Calculated properties

ludlockite PbFe4As10O22, +0.5% biaxial strain parallel to (001) by HSE06 (remark: not the ground state) -> calculated bandgap energy 2.46 eV
Ti2Ir6B [#225] by PBEsol -> calculated bandgap energy 0.00 eV
AgCu4CoSn2 [#25], -1% biaxial strain parallel to (010) by optPBE-vdW (remark: doubtful) -> D(E) averaged from about 0.2 eV below to about 0.2 eV above EF 0.599 states/eV per atom, spin polarization near EF -33.88 %, highest spin magnetic moment among all atomic sites 0.790 Bohr magnetons, strain energy per atom 1.456 meV atom⁻¹
MnGa2SbO8 [#65], 15 GPa by PBEsol+DMFT -> maximum PM-phase persistent d-shell moment 2.212 Bohr magnetons, largest instantaneous d-shell moment m_inst 2.622 Bohr magnetons
TiSn3Se8, free-standing 2D crystal, +0.75% in-plane uniaxial strain perpendicular to the shortest lattice vector by PBEsol -> D(E) averaged from about 0.2 eV below to about 0.2 eV above EF 0.172 states/eV per atom, strain energy per atom 0.387 meV atom⁻¹, in-plane uniaxial stress (+ tensile, − compressive) 0.387 N/m
CeIr3 [R-3m], +1.6% uniaxial strain along [11-20], other dimensions held by PBEsol -> calculated bandgap energy 0.00 eV [expt.: unstrained CeIr3 (R-3m): band gap = 0 eV (a metal, no gap)]
V [Im-3m], +1.5% uniaxial strain along [111] by HSE06 -> D(E) averaged from about 0.2 eV below to about 0.2 eV above EF 1.304 states/eV per atom, average Fermi velocity 5.252 10⁵ m/s, strain energy per atom -1.027 meV atom⁻¹, uniaxial stress (+ tensile, − compressive) -0.744 GPa
ordered Ta0.2Nb0.8Ru [#10], uniaxial [001] strain of +0.8% by r2SCAN (remark: doubtful) -> strain energy per atom 0.614 meV atom⁻¹
TaWIr3Co3 [#38], 10 GPa by HSE06 -> magnetic moment per atom 0.40 Bohr magnetons per atom
Ti3Co5Al4 [#25] by MACE-MPA-0 (machine-learned potential) -> mean atomic volume 13.1 A^3/atom
TiVO4 [#26] by HSEsol -> mean atomic volume 10.7 A^3/atom
La2P [#139], -1.5% biaxial strain parallel to (001) by r2SCAN -> mean atomic volume 26.8 A^3/atom
Ca4Sb2S [#139] by PET-MAD-S 1.6 (machine-learned potential) -> enthalpy of formation -1.50 eV per atom
RbMgAgTe2 [#67] by PET-MAD-S 1.6 (machine-learned potential) -> compression modulus 17 GPa
Sr2SnPbO6 [#12] by r2SCAN (remark: doubtful) -> hole effective mass (harmonic mean over directions) 1.893 m0
In6AlAs6Sb [#160] by r2SCAN -> mean atomic volume 28.6 A^3/atom